r2SCAN predicts that In2ZnCu2Se2S3 in Cm has a density of 5.070 g/cm³, a mean distance to the nearest neighbour of 2.365 Å, a lattice constant a of 20.64 Å, a lattice constant b of 3.982 Å, a lattice constant c of 5.597 Å and a β of the conventional cell of 105.6 °.